Calculated properties

At the r²SCAN level, ordered PtS0.75Se0.75Te0.5 (space group Pm, no. 6) shows an electronic density of states near the Fermi level (within about 0.4 eV) of 0.187 states/eV per atom. According to GGA-PBE, CoNi4Si10 (space group R-3m, no. 166) has an electronic density of states near the Fermi level (within about 0.4 eV) of 0.241 states/eV per atom. According to optB86b-vdW, CuAl5 (space group P-3m1, no. 164) (-1.5% strain applied along the [0001] axis) has an electronic density of states near the Fermi level (within about 0.4 eV) of 0.364 states/eV per atom and a σ_uniaxial (tensile > 0) of -1.666 GPa. According to r²SCAN, W2CrO9 (space group Cmmm) has an electronic density of states near the Fermi level (within about 0.4 eV) of 0.196 states/eV per atom. At the GGA-PBEsol level, Ga3Al2InSb6 (space group Cm) shows an electronic density of states near the Fermi level (within about 0.4 eV) of 0.398 states/eV per atom. At the GGA-PBE level, ordered Si2.5Ge0.5P4 (space group Pm, no. 6) shows an electronic density of states near the Fermi level (within about 0.4 eV) of 0.133 states/eV per atom. According to WC, ordered Ta0.5Nb0.5W (space group C2/m, no. 12) (C2/m chemical order, 44% hetero-pairs) has an electronic density of states near the Fermi level (within about 0.4 eV) of 0.711 states/eV per atom. At the GGA-PBE level, HfMgZn4 (space group Pmma, no. 51) (+1.5% (001) biaxial strain, out-of-plane dimension fixed) shows an electronic density of states near the Fermi level (within about 0.4 eV) of 0.499 states/eV per atom, a strain energy of 4.128 meV per atom and a direction-averaged in-plane stress σip (positive for tension) of 2.757 GPa. At the revTPSS level, LuLaRu6Si4 (space group P6/mmm, no. 191) (remark: doubtful) shows an electronic density of states near the Fermi level (within about 0.4 eV) of 0.808 states/eV per atom. At the AM05 level, Ba (space group Fm-3m) shows an electronic density of states near the Fermi level (within about 0.4 eV) of 1.723 states/eV per atom. According to GGA-PBEsol, Mn4Ni3Pd (space group Im-3m) (at 8 GPa) has an electronic density of states near the Fermi level (within about 0.4 eV) of 0.819 states/eV per atom and a maximum atom-resolved spin moment of 3.150 μB. At the PBE+D3(BJ) level, MoReS4 (space group P-3m1, no. 164) shows an electronic density of states near the Fermi level (within about 0.4 eV) of 0.454 states/eV per atom.